Task: estimate the DFT (LDA) result for the (001) surface of rock-salt TiN (Fm-3m) (10.5 Å film).
Answer: surface energy per unit area 1.75 J/m^2

Task: estimate the PET-OMAD-S (machine-learned potential) result for the (10-10) facet of nickeline (nickel arsenide) (6.3 Å film).
Answer: surface energy per unit area 0.92 J/m^2

Task: estimate the MACE-MPA-0 (machine-learned potential) result for orthorhombic magnesium germanium nitride(100) surface (5.5 Å film).
Answer: surface energy per unit area 1.62 J/m^2

Task: estimate the AM05 result for the (001) facet of orthorhombic CoPt intermetallic (Pmma, No. 51) (9.1 Å film) (remark: doubtful: it includes the strain energy of another functional's geometry).
Answer: surface energy per unit area 2.32 J/m^2